crystal; space group; system; theory; remark; result
otherwise H-covered Ge(001) with a (2×1) reconstruction; -; reaction Ge2H6(g) → Ge2H5* + H* (dissociative adsorption) at the two atoms of one dimer (bare Ge and bare Ge), 2.56 nm² supercell; rev-vdW-DF2//r²SCAN+rVV10; not checked against measurements; "adsorption energy before reaction (negative if bound) -0.48 eV; reaction energy (from the separated reactants to the product) -1.62 eV"
gaseous TaEtCl3⁻; -; triplet, anion of: trichloro(ethyl)tantalum; ωB97X-D3(BJ); a ground state's spin is unsure; zero-point energy 1.802 eV
Mn substituting for Al at the Σ5 (310)[001] symmetric tilt grain boundary in CsCl-type NiAl; -; 1.29 solute atoms per nm²; LDA + Landauer transport; "the same calculation in r2SCAN missed its lab check on pure metals' clean boundaries; what a magnetic solute adds depends strongly on the functional; may not be converged"; "specific resistance of one spin channel alone (spin up) 1.11 fΩ m²; specific resistance of one spin channel alone (spin down) 1.27 fΩ m²"
a-HfO2 (6.7 OH/nm²); -; "surface Hf atom (bonded to 7 O; 3.3 Å below the surface's top heavy atom; one of 2 alike)"; r²SCAN ΔSCF on r²SCAN+rVV10 geometries; "its lab check passed, but had no case like this; one small patch, and a learned potential made the glass; less sure for a transition metal in a compound"; "core-level Hf 4f7/2 binding-energy shift (relative to the substrate's own line) 0.21 eV; initial-state part of the Hf 4f7/2 shift (relative to the substrate's own line) 0.14 eV; final-state (screening) part of the Hf 4f7/2 shift (relative to the substrate's own line) 0.07 eV"
amorphous In-Ga mixed oxide with a molar In-to-Ga ratio of 3:1; -; "O atom (bonded to 1 In and 2 Ga; 2.87 Å from the defect) at interstitial H (charge +1; as a hydroxyl; nearest metals In at 2.8 Å, Ga at 2.9 Å, In at 2.9 Å, In at 3.1 Å and In at 3.1 Å)"; HSE06 on r²SCAN geometries; "such values missed their lab check; a learned potential made the glass; includes a lasting rearrangement of the glass"; quadrupole coupling C_Q of ¹⁷O 5.90 MHz
O vacancy in amorphous In–Ga–Zn–O with a cation ratio In:Ga:Zn of 4:2:3; -; -; DD-PBE0; "a learned potential made the glass; not checked against measurements; leaves out sites that trap nothing; some of its traps are shallow in r2SCAN, and may ionise in a larger cell"; "standard deviation over sites of the transition level (+2/0) 0.39 eV; standard deviation over sites of the transition level (+2/0, after any downhill hop at each charge) 0.31 eV; standard deviation over sites of the transition level (+2/0, with both charges kept at one site) 0.27 eV"
alpha-Al2O3; R-3c; F on O's site next to N on O's site, in its lowest form at each charge; HSE06 hybrid DFT; not checked against measurements; "lowest principal value of the elastic dipole (positive if it expands the crystal) (charge 0) 3.7 eV; middle principal value of the elastic dipole (positive if it expands the crystal) (charge 0) 6.8 eV; highest principal value of the elastic dipole (positive if it expands the crystal) (charge 0) 8.6 eV"
gaseous Rh(cod); -; name: (1,5-cyclooctadiene)rhodium; ωB97X-D3(BJ); -; zero-point energy 4.968 eV
pristine monoclinic WO3(001); -; etch step NF3(g) → 2 F (each on 1 W) + NF (on 1 O) (NF3 breaking its N-F bond), 1.08 nm² supercell; ωB97M-V//r²SCAN+rVV10; not checked against measurements; "activation barrier (from the adsorbed state) 1.35 eV; transition-state energy (relative to the separated reactants) 0.88 eV; reverse barrier 2.91 eV; overall barrier (largest rise from any state to a later one) 1.35 eV"
titanium interstitial embedded in the layer of an unsupported 1T-HfS2 monolayer; -; -; rev-vdW-DF2; "a carrier spreads over the cell; the same atoms are lower as another defect; such values missed their lab check"; "transition level above valence band (+1/0) 1.02 eV; transition level below conduction band (+1/0) 0.20 eV; transition level relative to the vacuum level (+1/0) -5.50 eV"
interfacial C in the Rh(111)/SiO2(0001) coincidence interface (crystalline SiO2, α-quartz structure, O-terminated); -; areal solute density 1/0.81 nm⁻², commensurate 13:4 surface cells, θ = 13.9°, ε(SiO2) = -1.5%, -1.5%; RPBE; "not checked against measurements; an idealized interface, with no sites tried inside the SiO2"; segregation energy from an interstitial site in bulk Rh (negative if bound) (most stable site) -0.88 eV
clean RuAl(110) surface; -; etch step NF3(g) → F (on 1 Ru) + NF2 (on 1 Ru) (NF3 breaking its N-F bond), 1.00 nm² supercell; r²SCAN+rVV10; r2SCAN+rVV10's magnetism here may be an artefact; "zero-point correction to the adsorption energy before reaction -0.03 eV; zero-point correction to the reaction energy (from the separated reactants to the product) -0.03 eV"
gaseous SnCl3(NHMe); -; name: trichloro(methylamido)tin; ωB97M-V//ωB97X-D3(BJ); the ion is at best metastable; change in the cation's energy on relaxing from the neutral's geometry -0.82 eV
Ru; P63/mmc; Ag on Ru's site at the I2 stacking fault on (0001); r2SCAN meta-GGA; "this method missed its lab check; the reference site may not be converged"; change in the fault energy per 1% of sites (estimated for a dilute random solution) -31.9 mJ/m²
the aqueous cleavage of the Ge-O bond of GeCl3-OGeH3 (a cluster model of GeO2) by HF2⁻; -; 3 further explicit waters, etchant at 1 mol/L, associative path; r²SCAN-D4/SMD//B3LYP-D4; this method missed its lab check; "Gibbs energy of the fourth transition state relative to the separated reactants (Ge-O breaks, 25 °C) 17.2 kJ/mol; Gibbs energy of the product complex relative to the separated reactants (25 °C) -31.1 kJ/mol"
sublimation of 2 ZnCl2(s) to Zn2Cl4(g); -; framework structure, space group I-42d, 2 formula units per primitive cell; rev-vdW-DF2; this method missed its lab check on differences between like compounds; change in zero-point energy on sublimation -3.6 kJ/mol
P at the Σ3 (112)[1-10] symmetric tilt grain boundary in fcc Cu; -; substituting for Cu, 1.6 solute atoms per nm²; r2SCAN meta-GGA; -; "shortest P-Cu distance 2.37 Å; Bader charge of the P solute -0.59 e; expansion normal to the boundary, relative to the clean one 0.06 Å"
amorphous mixed oxide of indium, gallium and zinc in the atomic proportions 3:2:1; -; "In atom (bonded to 5 O and 1 H; to 6 O without the defect; 1.95 Å from the defect) at interstitial H (charge -1; as H on metal; nearest metals Ga at 1.8 Å, In at 2.0 Å, Zn at 2.4 Å, In at 2.5 Å and Ga at 2.8 Å)"; r2SCAN meta-GGA; "such values missed their lab check, which had only other elements; a learned potential made the glass; usually not the lowest form at this charge; includes a lasting rearrangement of the glass; the sign means little, as η is near 1"; "quadrupole coupling C_Q of ¹¹⁵In 203 MHz; field-gradient asymmetry η 0.99"
non-crystalline InGaZnO4 formed by cooling at 3 kelvin per picosecond; -; "In atom (neighbours O at 2.01, 2.02, 2.13, 2.30 and 2.46 Å; nearest metal Zn at 3.18 Å; 3.83 Å from the defect) at interstitial H (charge +1; as a hydroxyl; nearest metals Ga at 2.3 Å, Ga at 2.7 Å, In at 2.8 Å, Zn at 2.9 Å and In at 3.0 Å)"; r2SCAN meta-GGA; "such values missed their lab check, which had only other elements; a learned potential made the glass; includes a lasting rearrangement of the glass"; "quadrupole coupling C_Q of ¹¹⁵In -324 MHz; field-gradient asymmetry η 0.87"
F-decorated O vacancy near the interface of amorphous Al2O3 on amorphous InGaZnO4; -; 1.4 Å into the a-Al2O3 from interface 2; HISS; "one site in one model; not checked against measurements"; binding energy (positive if bound) relative to a free F atom (charge +1 before and after) 7.73 eV
gas-phase reaction CH3CH2NHCH3 → CH3NH2 + C2H4; -; -; transition-state theory on ωB97M(2)//PBE0-D3(BJ) with Lindemann falloff; the same calculation in ωB97M-V missed its lab check on main-group rates; log10 of the rate constant in s⁻¹ (300 °C, in 100 Pa of N2) -12.3
reaction of HF with Si(OSiH3)(OH)F–OSiH3 (model compound for SiO2) that cleaves the Si–O linkage in aqueous solution; -; plus 3 explicit H2O, etchant conc. 1 M, proceeding associatively; ωB97M-V/SMD//B3LYP-D4; this method missed its lab check; "electronic energy of the reactant complex relative to the separated reactants -35.9 kJ/mol; electronic energy of the first transition state relative to the separated reactants (Si-F forms and 2 H transfers) -18.6 kJ/mol; electronic energy of the first intermediate relative to the separated reactants (adduct) -43.1 kJ/mol; electronic energy of the second transition state relative to the separated reactants (H transfer) -26.4 kJ/mol; electronic energy of the second intermediate relative to the separated reactants (adduct) -31.5 kJ/mol; electronic energy of the third transition state relative to the separated reactants (Si-O breaks) -26.3 kJ/mol"
Y-substituted polar orthorhombic Hf0.5Zr0.5O2 with Y on 6.25% of cation sites and 1.56% of the O sites vacant to compensate it; -; uniform switching with polar-spacer interchange, (111) film, ε_biax = -2%, one quasirandom Hf15Zr15Y2O63 cell; r²SCAN+rVV10; -; "volume per cation site (at the transition state) 33.34 Å³; calculated band gap (at the transition state) 4.06 eV"
monoclinic ZrO2; P21/c; Fe-on-Zr substitution, charge 0, spin 2, about C1 symmetry, nucleus: Fe with 6 O at 1.82 to 2.31 Å, part of the defect and with the most spin; r²SCAN on HSE06 geometries; "transition-metal guests' couplings missed their lab check; the ground state is unsure; the orbital term is left out, and may be large"; "isotropic ⁵⁷Fe hyperfine coupling a -12.3 MHz; axial ⁵⁷Fe hyperfine coupling b (A∥ = a + 2b) 3.19 MHz"
AlN; -; C-on-Al substitution, q = 0, S = 1/2, approximate Cs symmetry; PBEsol on HSE06 geometries; -; "net spin on all the Al atoms 0.21 electrons; net spin on all the C atoms 0.56 electrons; net spin on all the N atoms 0.23 electrons"
GaN in the B4 (wurtzite) structure; -; (0001) layer biaxially strained by +3%; G0W0@r²SCAN on r²SCAN+rVV10 geometries; the same calculation in HSE06 missed its lab check; calculated band gap 3.12 eV
dissociative electron attachment to gas-phase ZrCl3Br yielding Br⁻ and ZrCl3; -; -; PBE0-D3(BJ)//ωB97X-D3(BJ); not checked against measurements; thermochemical threshold energy at 0 K 0.94 eV
aqueous half-reaction [FeCl4]⁻ + e⁻ ⇌ [FeCl4]²⁻; -; -; ωB97M-V/C-PCM//B3LYP-D4 with no outer waters and a literature proton hydration energy; the same calculation in ωB97M-V/SMD missed its lab check; standard reduction potential vs SHE 0.95 V
Al,Y-codoped t-HfO2 (P42/nmc) with 6.25% Al and 6.25% Y on the cation sublattice and 3.12% of O sites vacant for charge compensation; -; zero stress, one Hf28Al2Y2O62 special quasirandom structure (SQS); DFT-LDA; "not checked against measurements; the tetragonal cell is distorted, and is tetragonal only on average"; calculated band gap (counting any defect levels) 4.21 eV
peroxide defect (q = +2) formed by hole self-trapping in amorphous In-Zn oxide with In:Zn = 2:1; -; on atoms within a few Å of an O site at the top of the valence band, originally bonded to Zn at 1.90 Å, Zn at 1.91 Å, Zn at 1.98 Å, Zn at 2.11 Å, Fermi level at the conduction band minimum, against the perfect film; HSE06 hybrid DFT; "a learned potential made the glass; not checked against measurements, and a related check on crystals missed; one site in one model"; formation energy (charge +2) 2.54 eV
the gas-phase dissociation SiFCl3⁺ → SiCl3⁺ + F; -; -; ωB97M-V//ωB97X-D3(BJ); not checked against measurements; dissociation energy at 0 K 2.76 eV
a-SiO2 (4.1 OH/nm²); -; reaction Mo(CO)6 → Mo(CO)5* + CO, surface cell area 1.45 nm²; r²SCAN+rVV10; "one patch of a glass that a learned potential made; the slab has a lower form"; "Mo-O distance at the transition state (a bond that the reaction forms) 2.88 Å; Mo-C distance at the transition state (a bond that the reaction breaks) 3.02 Å; lower bound on the transition state's imaginary frequency 85 cm-1; zero-point correction to the transition-state energy (relative to the separated reactants) -0.01 eV"